{"compound": "tetragonal AlOsFe2", "space_group": "#129", "method": "r2SCAN meta-GGA", "ρ_calc [g/cm^3]": 10.79, "energy above the lowest-energy combination of other phases [meV atom⁻¹]": 78, "cohesive energy Ec [eV/atom]": 5.42, "DOS at EF [per eV per atom]": 0.68}